Simulation summary

Sn<sub>4</sub>ZnMn (I4/mcm); r²SCAN; largest on-site spin moment (sphere-integrated) 3.62 μB